At the r2SCAN+D3(BJ) level, NbHfS4 (P-6m2) shows a volume of 20.9 Å³/atom. At the MACE-MPA-0 (machine-learned potential) level, FeNi5 (Cmmm) shows a volume of 11.1 Å³/atom.